Computed values

orthorhombic intermetallic Ni<sub>4</sub>Al [Imma], (001) face, 11.9-Å-thick slab / PBEsol / density of states N(E) averaged over approximately E<sub>F</sub> ± 0.2 eV 1.171 states/eV per atom / degree of spin polarisation around E<sub>F</sub> -34.00 % / largest atomic spin magnetic moment 0.293 μB
monoclinic hafnium indium gallium carbide Hf<sub>4</sub>InGaC<sub>2</sub> [C2/m] / PET-OMat-S (machine-learned potential) / heat of formation -0.8 eV/atom
Ta5Ga3, (100) film, about 10 Å thick, with Ge for the outermost Ga / r2SCAN / E<sub>vac</sub> − E<sub>F</sub> 4.4 eV
hafnium tin selenide HfSn<sub>2</sub>Se<sub>6</sub>, tantalum dopant on a hafnium site (Ta<sub>Hf</sub>) in a sheet, site fraction 1/4 / PBEsol (remark: doubtful) / energy of substitution 1.1 eV
Gd2CuO4 [I4/mmm], (100) surface, 3.9 Å film / PBEsol / density of states N(E) averaged over approximately E<sub>F</sub> ± 0.2 eV 0.232 states/eV per atom / largest atomic spin magnetic moment 6.707 μB
tetragonal strontium aluminum bismuth oxide Sr<sub>2</sub>AlBiO<sub>6</sub> [I4/m] / DD-r2SCANH (remark: doubtful) / calculated largest E<sub>g</sub> near the Fermi energy 3.177 eV
triclinic titanium zinc antimonide Ti<sub>8</sub>ZnSb<sub>2</sub> [P-1], neutral antisite zinc on the titanium sublattice (Zn<sub>Ti</sub>) (site 1 of 4), 33-site supercell / r2SCAN+SOC / density of states N(E) averaged over approximately E<sub>F</sub> ± 0.4 eV 1.002 states/eV per atom
orthorhombic intermetallic Au<sub>3</sub>Sn<sub>2</sub> [Fdd2], (010) face, 3.5-Å-thick slab / TM (remark: doubtful: it includes the strain energy of another functional's geometry) / surface energy 0.9 J/m^2
orthorhombic HfNb<sub>3</sub>CN<sub>2</sub> [Imm2], (010) face, 11.1-Å-thick slab / r2SCAN / calculated energy band gap 0.0 eV
Li2O [Fm-3m], Sb substituting for Li, 1 in 16 / HSE06 / mean distance between the dopant and its 4 nearest neighbours 2.305 Å / ΔV<sub>atom</sub>/V<sub>atom</sub> 18.54 %
monoclinic hafnium zirconium aluminum carbide Hf<sub>3</sub>Zr<sub>3</sub>Al<sub>2</sub>C<sub>2</sub> [Cm] / HSE06 / density of states N(E) averaged over approximately E<sub>F</sub> ± 0.4 eV 0.449 states/eV per atom
tetragonal intermetallic NbIr<sub>8</sub> [I4/mmm], (110) face, 5.8-Å-thick slab / r2SCAN+SOC / density of states N(E) averaged over approximately E<sub>F</sub> ± 0.2 eV 1.021 states/eV per atom
tetragonal TaAsO<sub>5</sub> [P4/n], (100) face, 10.0-Å-thick slab / HSE06 / IP 8.8 eV
monoclinic Ga<sub>2</sub>AsSb [P2<sub>1</sub>] / r2SCAN / minimum distance between any two atoms 2.603 Å
MgSnBi₂ [I4̄2d, #122] / PET-MAD-S 1.6+D3(BJ) (machine-learned potential) / G<sub>H</sub> 12.78 GPa / isotropic Young's modulus in the Voigt–Reuss–Hill (VRH) scheme 34.21 GPa / C11 44.61 GPa / C12 30.96 GPa / C13 29.53 GPa / C33 47.72 GPa
trigonal Sn<sub>4</sub>TeS<sub>7</sub> [P3m1], 2D sheet, layer count 2 / rVV10 / energy of cleavage 0.4 J/m^2
monoclinic nickel arsenide Ni<sub>5</sub>As<sub>2</sub> [C2/c], neutral nickel vacancy (V<sub>Ni</sub>) (11-fold site), 28-atom supercell, Ni-rich conditions / HSE06 (remark: doubtful: it includes the strain energy of another functional's geometry) / E<sub>f</sub> 0.3 eV
Sc4RhCo2Zn [R-3m], Pt substituting for Rh, 1 in 4 / r2SCAN / density of states N(E) averaged over approximately E<sub>F</sub> ± 0.4 eV 0.577 states/eV per atom / degree of spin polarisation around E<sub>F</sub> -0.61 % / cell spin magnetic moment 3.977 μB / largest atomic spin magnetic moment 1.401 μB
BaNiO₃ (barium nickelate) [P6₃mc], substitutional Cd on the Ni site, 1 out of 6 / PBEsol / lattice parameter a 5.589 Å / unit-cell parameter c 4.994 Å / mean distance between the dopant and its 6 nearest neighbours 2.215 Å / ΔV<sub>atom</sub>/V<sub>atom</sub> 4.275 %
tetragonal ZrCuGeAs [P4/nmm], (100) face, 5.5-Å-thick slab / r2SCAN+SOC / E<sub>vac</sub> − E<sub>F</sub> 4.6 eV
rhombohedral Li<sub>2</sub>NiO<sub>6</sub>I [R3], copper dopant on a nickel site (Cu<sub>Ni</sub>), site fraction 1/4 / r2SCAN+rVV10 / density of states N(E) averaged over approximately E<sub>F</sub> ± 0.4 eV 0.190 states/eV per atom / degree of spin polarisation around E<sub>F</sub> 55.60 % / cell spin magnetic moment 5 μB / largest atomic spin magnetic moment 1.001 μB
trigonal hafnium niobium molybdenum nitride HfNbMo<sub>2</sub>N<sub>4</sub> [P3m1], neutral niobium vacancy (V<sub>Nb</sub>), 32-site supercell / HSE03 / density of states N(E) averaged over approximately E<sub>F</sub> ± 0.4 eV 0.395 states/eV per atom
Nb2CSSe [P3m1], N substituting for C, 1 in 7 / rVV10 / energy of substitution -0.8 eV
hexagonal intermetallic TiNi<sub>2</sub>Al [P6<sub>3</sub>/mmc] / mBEEF / density of states N(E) averaged over approximately E<sub>F</sub> ± 0.4 eV 0.654 states/eV per atom